r²SCAN predicts that hexagonal Ga2InSr3Ba3 [P-62m] has a cell volume per atom of 40.6 A^3/atom. r²SCAN gives orthorhombic Pt3Mg5Ca2 [Cmc21] a ΔHf of -0.73 eV per atom.